Computed values

| Formula | Space group | Functional | Result |
|---|---|---|---|
| Mg8Pt2Ge | C2/m, monoclinic | DFT (r2SCAN) | closest Mg–Pt contact distance 2.65 Å; closest Mg–Ge contact distance 2.75 Å |
| CeScSe3 | Cmcm, orthorhombic | DFT (r2SCAN) | local magnetic moment on Ce 0.99 Bohr magnetons |
| K3NaW2O8 | C2/c | DFT (r2SCAN) | cohesive energy Ec including the spin-orbit interaction 5.32 eV atom⁻¹ |
| Ba6Bi4O | P4/mnc | r2SCAN+rVV10 | electron band mass 0.55 m₀ |
| Pd3AuAs8 | R-3, rhombohedral | DFT (r2SCAN) | Pd 4d orbital occupancy per atom 9.0; palladium 4d band centre (filled states only, Fermi level at zero) -4.26 eV; Au 5d orbital occupancy per atom 9.3; gold 5d band centre (filled states only, Fermi level at zero) -5.86 eV; As 4s orbital occupancy per atom 1.7; arsenic 4s band centre (filled states only, Fermi level at zero) -11.22 eV |
| BiSb (bismuth antimonide) | Imm2, orthorhombic | r2SCAN+rVV10 | interband part of Im ε(ω) at a photon energy of 3 eV 9.1; interband part of Im ε(ω) at a photon energy of 5 eV 3.3 |
| Mg2Pd3In | P-3m1, trigonal | DFT (r2SCAN) | Pd 4d partial density of states at the Fermi level per eV per Pd atom 0.22; In 5s partial density of states at the Fermi level per eV per In atom 0.082; In 5p partial density of states at the Fermi level per eV per In atom 0.62 |
| Na4Ag3BaF12 | Im-3, cubic | hybrid DFT (HSE06) | highest Ag on-site moment magnitude within atom-centered spheres 0.60 Bohr magnetons |
| Li3Tl2Br5 | C2/m | r2SCAN+rVV10 shifted to the HSE06 gap | threshold energy for direct absorption of 1 per micrometer 4.29 eV; computed onset–gap separation (E_onset − E_gap) 0.40 eV; threshold energy for direct absorption of 10 per micrometer 4.69 eV; direct optical absorption coefficient α at λ = 589 nm 0.00 per μm; ideal solar cell efficiency η (thickness L = 0.5 μm, direct absorption) 0.0 % |
| Cs2AsH | Cmcm, orthorhombic | r2SCAN+rVV10 | average partial charge on cesium by Bader partitioning 0.72 e; average partial charge on arsenic by Bader partitioning -1.04 e; average partial charge on hydrogen by Bader partitioning -0.39 e |
| BaSn3S6 | P2_1/m, monoclinic | r2SCAN+rVV10 | electron band mass 0.70 m₀ |
| ZnBeTe2 | Pmc2_1, orthorhombic | r2SCAN+rVV10 | formation energy per atom -0.48 eV atom⁻¹ |